## γ-MnO(OH) (P21/c)
r²SCAN+U results
mean spins with what they induce (Mn): 4 μB

## Cs2IrTe3O12 (C2/m)
r2SCAN results
mean spins with what they induce (Ir): 1 μB

## Tl2TcCl4F2 (C2/m)
r²SCAN+rVV10 results
mean spins with what they induce (Tc): 3 μB

## AgAl2O(BO3)2 (C2)
r2SCAN results
mean spins with what they induce (Ag): 1 μB

## CsW(PO4)2 (C2/m)
r²SCAN+U results
mean spins with what they induce (W): 1 μB

## Sr2CuO2Cl2 (I4/mmm)
r2SCAN results
mean spins with what they induce (Cu): 0.63 μB

## PbFe2I8 (C2/m)
r²SCAN+U+rVV10 results
mean spins with what they induce (Fe): 5 μB

## Ba4LaCrTi4O15 (Cmmm)
r2SCAN results
mean spins with what they induce (Cr): 2.92 μB